r²SCAN+rVV10 gives Ge(111), with one H on each top Ge atom, after adsorbing 4.8 HCl per nm² (1.25 nm² cell) (remark: a rebuilt layer, which a real surface needn't reach; from a provisional projection) an average back-bond ICOHP to Ge before surface modification (bonds that stay intact, surface Ge that receives 1 added H) of -5.26 eV and a final-state average ICOHP of the unbroken back bonds to Ge of surface Ge atoms having 1 added H neighbors of -5.32 eV.